Simulation summary

## trigonal ordered HfS₀.₂Se₁.₈ in P3m1
DFT-LDA results
remark: doubtful: it includes the strain energy of another functional's geometry
formation energy: -1.35 eV/atom

## cubic Kr in Im3̄m
DFT-LDA results
volume: 38.6 Å³/atom

## tetragonal Y₂PdMn₃Ga₄ in P4̄m2
v2-sregTM results
magnetic moment: 1.04 μB/atom

## tetragonal Ag₂Pd₂SbAs in P4mm, constrained to the Rh₂Pd₂SbAs lattice
HISS results
density of states within about 0.2 eV of the Fermi level: 0.346 states/eV per atom

## CaLaPTe in R3m
SevenNet-0 (machine-learned potential) results
lowest optical phonon at the zone centre (negative if imaginary): 82.13 cm⁻¹

## orthorhombic BaCaSnO₄ in Cmc2₁
GAM results
volume: 15.9 Å³/atom

## cubic Ba₂IrPtO₆ in Fm3̄m
MS0 results
density of states within about 0.2 eV of the Fermi level: 1.121 states/eV per atom

## hexagonal Pd₂Si, -2% biaxial strain parallel to (112̄0)
r2SCAN meta-GGA results
lattice constant a: 6.425 Å
lattice constant c: 3.431 Å
density: 9.548 g/cm³
mean distance to the nearest neighbour: 2.448 Å
shortest distance from Pd to its first shell of neighbours: 2.397 Å
longest distance from Pd to its first shell of neighbours: 2.849 Å
measured: unstrained Pd2Si (Fe2P type, P-62m): a = 6.496, c = 3.433 Å; unstrained Pd2Si (P-62m): density = 9.6 g/cm³

## monoclinic Sr₃RuO₆ in C2/m
MACE-MPA-0 (machine-learned potential) results
lowest optical phonon at the zone centre (negative if imaginary): 62.93 cm⁻¹

## monoclinic Hf₂Ti₄NiSb in Pm
GGA-PBEsol results
formation energy: -0.25 eV/atom

## monoclinic Ca₂CrVO₆ in C2/m
GGA-PBEsol results
largest spin moment on one atom: 2.181 μB

## tetragonal Au₅GaP in P4/mmm
GGA-PBEsol results
bulk modulus: 135 GPa

## orthorhombic TaTi₂C in Cmmm
WC results
density of states within about 0.2 eV of the Fermi level: 0.770 states/eV per atom
mean Fermi velocity: 2.532 10⁵ m/s

## monoclinic Ag₄Cd₂SiGeS₈ in Pm
GGA-PBEsol results
volume: 21.9 Å³/atom

## trigonal KLiVF₆ in P312
r2SCAN meta-GGA results
remark: doubtful
hole mass (harmonic mean over directions): 8.541 m_e

## rhombohedral H₆SeSBr₂ in R3m, -0.5% biaxial strain parallel to (0001)
r2SCAN+D3(BJ) results
remark: doubtful: it relaxed to a cell whose proportions differ from the given one's by over 8%
hole mass (harmonic mean over directions): 0.791 m_e
energy relative to the unstrained cell: 0.091 meV/atom
mean in-plane stress, positive in tension: -0.170 GPa

## orthorhombic Sc₂S₂Te in Immm
DD-RSH-CAM results
calculated smallest direct gap: 2.344 eV

## monoclinic CdBiO₂F in P2₁/m
SevenNet-0+D3(BJ) (machine-learned potential) results
formation energy: -1.54 eV/atom

## monoclinic Sb₂STe₂ in C2/m
DFT-LDA results
density of states within about 0.2 eV of the Fermi level: 0.357 states/eV per atom

## trigonal Hf₂Sn₃S₂Se₈ in P3m1
HSE06+D3 results
calculated band gap: 1.23 eV

## orthorhombic In₅N₂As₃ in Imm2
MS0 results
density of states within about 0.2 eV of the Fermi level: 0.039 states/eV per atom

## orthorhombic La₄In₅Se₁₃ in Pbam
r2SCAN+D4 results
density of states within about 0.4 eV of the Fermi level: 0.143 states/eV per atom

## tetragonal Ga₄P₃Bi in I4̄2m
HLE17 results
electron effective mass: 0.05 m_e

## BiSbTe₃, sheet, +4% uniaxial strain along the shortest lattice vector
MS2 results
calculated band gap: 0.59 eV